First-principles data

Cu3TeS3Cl [R3m] by r²SCAN → rms displacement along one axis at 298 K (Cu) 0.150 Å, rms displacement along one axis at 298 K (Te) 0.114 Å, rms displacement along one axis at 298 K (S) 0.110 Å, rms displacement along one axis at 298 K (Cl) 0.121 Å
BaRhTeO6 [P312] by r²SCAN → rms displacement along one axis at 298 K (Ba) 0.095 Å, rms displacement along one axis at 298 K (Rh) 0.070 Å, rms displacement along one axis at 298 K (Te) 0.070 Å, rms displacement along one axis at 298 K (O) 0.096 Å
Sn2Be2As3P [C2, no. 5] by r²SCAN → rms displacement along one axis at 298 K (Be) 0.095 Å, rms displacement along one axis at 298 K (Sn) 0.084 Å, rms displacement along one axis at 298 K (As) 0.082 Å, rms displacement along one axis at 298 K (P) 0.082 Å
HgMgS2 [Pmc2_1, no. 26] by r²SCAN → rms displacement along one axis at 298 K (Mg) 0.123 Å, rms displacement along one axis at 298 K (Hg) 0.163 Å, rms displacement along one axis at 298 K (S) 0.120 Å